Experimentally, ZrC (Fm-3m) has a formation enthalpy of -197 kJ/mol (fcc metal sublattice, 298 K). Within PET-OMat-S (machine-learned potential), cubic ZrC is found to have a formation enthalpy of -0.92 eV atom⁻¹.

Within PET-OMat-S (machine-learned potential), Co2Al3 [R-3m] is found to have a formation enthalpy of -0.23 eV atom⁻¹.

Within PET-OMat-S (machine-learned potential), TaHfC2 [P-6m2, hexagonal] is found to have a formation enthalpy of -0.60 eV atom⁻¹.

Cu3O2Se [P-6m2, hexagonal] was studied in GGA-PBEsol, where its formation enthalpy equals -0.17 eV atom⁻¹.

In4GaSbAs4 [I4mm, tetragonal] was studied in LDA (remark: doubtful: it relaxed to a cell whose proportions differ from the given one's by over 8%), where its formation enthalpy equals -0.02 eV atom⁻¹.

Within SevenNet-l3i5 (machine-learned potential), InGaTe2 [P-6m2, hexagonal] (remark: doubtful: it includes the strain energy of another functional's geometry) is found to have a formation enthalpy of -0.33 eV atom⁻¹.

Within LDA, Ge5SiN8 [R-3m] (remark: doubtful: it includes the strain energy of another functional's geometry) is found to have a formation enthalpy of -0.55 eV atom⁻¹.

Within GGA-PBEsol, CaLu2ZrCu4 [R-3m] (remark: doubtful: it includes the strain energy of another functional's geometry) is found to have a formation enthalpy of -0.13 eV atom⁻¹.

B8N7Sb [Fmm2, orthorhombic] was studied in GGA-PBEsol (remark: doubtful: it includes the strain energy of another functional's geometry), where its formation enthalpy equals -0.40 eV atom⁻¹.

Within SevenNet-l3i5 (machine-learned potential), HfSn3O8 [C222, orthorhombic] is found to have a formation enthalpy of -2.06 eV atom⁻¹.

PbSrNb2O6 [I-42m, tetragonal] was studied in r²SCAN, where its formation enthalpy equals -2.64 eV atom⁻¹.

Within GGA-PBE, Sc2In2AlN5 [R3m] is found to have a formation enthalpy of -0.85 eV atom⁻¹.

WTiP2I2 [P-6m2, hexagonal] was studied in rev-vdW-DF2, where its formation enthalpy equals 0.07 eV atom⁻¹.

CsCoMo2O8 [P-1, triclinic] was studied in PBE+U, where its formation enthalpy equals -1.96 eV atom⁻¹.

Within revPBE, Y2AuAgSb4 [P-4m2] is found to have a formation enthalpy of -0.62 eV atom⁻¹.

Within LDA, ZrVO4 [P-3m1, trigonal] (remark: doubtful: it includes the strain energy of another functional's geometry) is found to have a formation enthalpy of -2.90 eV atom⁻¹.